AgIn4 (space group C2/m) by HSE06 → theoretical energy gap 0.00 eV